First-principles data

Compound & Space group & Case & Theory & Remark & Result \\
\hline
NbTaLa$_{2}$O$_{8}$ & P2 & - & MACE-MPA-0 (machine-learned potential) & - & VRH shear modulus G 54.76 GPa; Hill-averaged Young's modulus 144.2 GPa; Poisson's ratio ν$_{H}$ in the Hill approximation 0.317; longitudinal wave speed c$_{L}$ in a polycrystal 5.535 km/s; polycrystalline shear wave velocity 2.865 km/s; Debye temperature (elastic) 395.2 K \\
PtSn$_{2}$TiS$_{8}$ & Cm & - & HSE06 & doubtful: it includes the strain energy of another functional's geometry & ΔH$_{f}$ -0.64 eV per atom \\
VMn$_{2}$CoO$_{6}$ & R3 & - & GGA-PBEsol & doubtful & ΔH$_{f}$ -1.71 eV per atom \\
C$_{10}$H$_{10}$Br$_{2}$N$_{2}$Pd & C2/m & - & PBEsol+DMFT & - & maximum long-time d-shell magnetic moment in the paramagnetic phase 0.000 Bohr magnetons; maximum instantaneous local moment of a d shell 0.819 Bohr magnetons \\
Zn$_{4}$Si$_{3}$GeO$_{12}$ & P$\bar{1}$ & under 5 GPa & r²SCAN & - & V/N 8.4 A^3/atom \\
AuCs$_{5}$O$_{2}$Te & P4/mmm & ε_[001] = -1.5%, uniaxial & HSE06 & - & computed E$_{g}$ (direct) 2.252 eV; optical transition energy (median) 6.987 eV; strain-induced change in total energy 0.950 meV/atom; uniaxial stress σ (positive in tension) -0.504 GPa \\
InZr$_{2}$Hf & P4/mmm & - & AM05 & doubtful & ⟨v$_{F}$⟩ 3.053 10⁵ m/s \\
USc$_{6}$O$_{12}$ & R$\bar{3}$ & - & MACE-MPA-0+D3(BJ) (machine-learned potential) & - & ΔH$_{f}$ -3.68 eV per atom \\
BiSeCl & P2$_{1}$/m & - & HSEsol & - & computed E$_{g}$ (direct) 2.189 eV; optical transition energy (median) 4.605 eV \\
PdRu6Sn4 & P3m1 & at 6 GPa & r²SCAN & - & magnetization M 0.32 μ_B/atom \\
Pt$_{8}$SeS$_{7}$ & P1 & ε_[010] = +0.8%, uniaxial & HSE06 & - & longest center-to-vertex distance in the S coordination polyhedron 2.373 Å; mean lateral strain ε$_{lat}$ -0.268 % \\
AgCeCa$_{2}$S$_{4}$ & P2/m & - & MACE-MPA-0 (machine-learned potential) & - & ΔH$_{f}$ -1.66 eV per atom \\
NiInF$_{3}$ & Pm$\bar{3}$m & - & r²SCAN0 & - & max. atomic spin moment m$_{s}$ 1.830 Bohr magnetons \\
W$_{6}$SeS$_{3}$ & Amm2 & - & rVV10 & - & V/N 17.6 A^3/atom \\
V$_{5}$Ta$_{4}$ & P$\bar{3}$m1 & - & GGA-PBEsol & - & density of states N(E) averaged over approximately E$_{F}$ ± 0.2 eV 1.621 states/eV per atom; VRH shear modulus G 48.47 GPa; Hill-averaged Young's modulus 134.5 GPa; elastic tensor component C$_{11}$ 258.1 GPa; elastic tensor component C$_{12}$ 169.1 GPa; elastic tensor component C$_{13}$ 172.6 GPa \\
HfYNO$_{2}$ & I2$_{1}$2$_{1}$2$_{1}$ & - & MS2 & - & electron effective mass 0.56 m₀ \\